First-principles data

At the DFT-HSE06 level, cubic CaI<sub>8</sub>Na<sub>6</sub> (space group Fm-3m) shows a computed minimum direct band gap of 4.88 eV, a bandgap calculated with spin–orbit coupling (SOC) of 4.51 eV and a computed direct band gap with SOC of 4.51 eV.
At the DFT-HSE06 level, triclinic C<sub>12</sub>H<sub>9</sub>NO<sub>4</sub>S<sub>2</sub> (space group P-1) shows a computed minimum direct band gap of 4.64 eV and a bandgap calculated with spin–orbit coupling (SOC) of 4.56 eV.
At the DFT-HSE06 level, TlPaCl6 (space group R-3) shows a computed minimum direct band gap of 3.64 eV, a bandgap calculated with spin–orbit coupling (SOC) of 3.45 eV and a computed direct band gap with SOC of 3.45 eV.
According to DFT-HSE06, Nb3SI3Br4 (space group P3m1) has a computed minimum direct band gap of 1.52 eV, a bandgap calculated with spin–orbit coupling (SOC) of 1.37 eV and a computed direct band gap with SOC of 1.37 eV.